{"formula": "tetragonal Cd5SSe3Te", "sg": "#107", "xc": "PET-OMAD-S (machine-learned potential)", "lowest optical phonon at the zone centre (negative if imaginary) [cm⁻¹]": 15.82}
{"formula": "rhombohedral In2BiSe", "sg": "#166", "xc": "PET-MAD-S 1.6 (machine-learned potential)", "lowest optical phonon at the zone centre (negative if imaginary) [cm⁻¹]": 59.42}
{"formula": "Ge2SSe3", "sg": "P-1", "xc": "rVV10", "lowest optical phonon at the zone centre (negative if imaginary) [cm⁻¹]": 57.79}
{"formula": "rhombohedral NaIH6", "sg": "#166", "xc": "PBEsol+SOC", "lowest optical phonon at the zone centre (negative if imaginary) [cm⁻¹]": -41.35}
{"formula": "tetragonal Nb8Ag", "sg": "#139", "case": "-1% (001) biaxial strain", "xc": "DFT (r2SCAN)", "lowest optical phonon at the zone centre (negative if imaginary) [cm⁻¹]": 110.4}
{"formula": "delta-Pd2Al3", "sg": "P-3m1", "xc": "AM05", "lowest optical phonon at the zone centre (negative if imaginary) [cm⁻¹]": 149.4}
{"formula": "monoclinic LaGaSe2", "sg": "#4", "case": "+3% (001) biaxial strain", "xc": "DFT-PBEsol", "lowest optical phonon at the zone centre (negative if imaginary) [cm⁻¹]": 45.27}
{"formula": "orthorhombic KZrF5", "sg": "#71", "xc": "DFT (r2SCAN)", "lowest optical phonon at the zone centre (negative if imaginary) [cm⁻¹]": 29.96, "mean electronic relative permittivity": 1.868, "long-wavelength refractive index (mean over directions)": 1.367}
{"formula": "monoclinic Ag2PbCl4", "sg": "#12", "xc": "WC", "lowest optical phonon at the zone centre (negative if imaginary) [cm⁻¹]": 21.58}
{"formula": "rhombohedral Ag2Ni3As", "sg": "#166", "xc": "DFT-PBEsol", "lowest optical phonon at the zone centre (negative if imaginary) [cm⁻¹]": 83.35, "resistivity from phonons at 300 K (in the basal plane) [μΩ cm]": 25.23, "resistivity from phonons at 300 K (along c) [μΩ cm]": 22.25, "electron-phonon coupling constant λ": 0.288, "electrons' mean free path at 300 K [nm]": 5.759}
{"formula": "Zn2Mg2SeTe3", "sg": "R3m", "case": "on the lattice of Cd2Mg2SeTe3", "xc": "DFT-PBEsol", "lowest optical phonon at the zone centre (negative if imaginary) [cm⁻¹]": 33.47}
{"formula": "rhombohedral K2RbBiF6", "sg": "#146", "case": "+3% (11-20) biaxial strain", "xc": "DFT (r2SCAN)", "lowest optical phonon at the zone centre (negative if imaginary) [cm⁻¹]": 75.66, "mean electronic relative permittivity": 2.084, "long-wavelength refractive index (mean over directions)": 1.444}
{"formula": "orthorhombic MoCuAl", "sg": "#69", "xc": "hybrid DFT (HSE06)", "lowest optical phonon at the zone centre (negative if imaginary) [cm⁻¹]": 103.5}
{"formula": "tetragonal SrCa2AuN", "sg": "#123", "xc": "DFT-PBEsol", "lowest optical phonon at the zone centre (negative if imaginary) [cm⁻¹]": 28.55}
{"formula": "monoclinic Pb2MgSnSe4", "sg": "#10", "case": "with the lattice vectors of Pb2CdSnSe4", "xc": "MACE-MPA-0 (machine-learned potential)", "lowest optical phonon at the zone centre (negative if imaginary) [cm⁻¹]": 24.77}
{"formula": "rhombohedral ordered In0.6Ga0.4As", "sg": "#160", "case": "biaxially strained by +3% in the (0001) plane, cell otherwise fixed", "xc": "DFT (r2SCAN)", "lowest optical phonon at the zone centre (negative if imaginary) [cm⁻¹]": 35.47}
{"formula": "tetragonal CaRh2GaSi", "sg": "#107", "case": "pressure: 15 GPa", "xc": "PET-OMat-S (machine-learned potential)", "lowest optical phonon at the zone centre (negative if imaginary) [cm⁻¹]": 164.8}
{"formula": "VPd", "sg": "Pmma", "xc": "DFT (r2SCAN)", "lowest optical phonon at the zone centre (negative if imaginary) [cm⁻¹]": 53.34}
{"formula": "orthorhombic Cd3MgSeTe3", "sg": "#25", "xc": "DFT-PBEsol", "lowest optical phonon at the zone centre (negative if imaginary) [cm⁻¹]": 32.59}
{"formula": "rhombohedral In3GaP3Sb", "sg": "#160", "xc": "DFT-PBEsol", "lowest optical phonon at the zone centre (negative if imaginary) [cm⁻¹]": 37.42}
{"formula": "rhombohedral ordered GaP0.6Sb0.4", "sg": "#160", "case": "with the lattice vectors of In5P3Sb2", "xc": "PET-OMAD-S (machine-learned potential)", "lowest optical phonon at the zone centre (negative if imaginary) [cm⁻¹]": 38.13}
{"formula": "tetragonal tungsten digermanide", "sg": "#139", "case": "uniaxial strain ε = +0.75% along [100]", "xc": "hybrid DFT (HSE06)", "lowest optical phonon at the zone centre (negative if imaginary) [cm⁻¹]": 164.9}
{"formula": "InAl2N3", "sg": "Imm2", "case": "+1.2% biaxial strain in the (001) plane", "xc": "DFT-PBEsol", "lowest optical phonon at the zone centre (negative if imaginary) [cm⁻¹]": 167.3, "mean lattice thermal conductivity at 300 K [W/(m K)]": 74.98, "mean lattice thermal conductivity at 300 K with a single isotope of each element [W/(m K)]": 75.31}
{"formula": "Mn5Mo", "sg": "C2/m", "xc": "DFT (r2SCAN)", "remark": "doubtful", "lowest optical phonon at the zone centre (negative if imaginary) [cm⁻¹]": 87.14}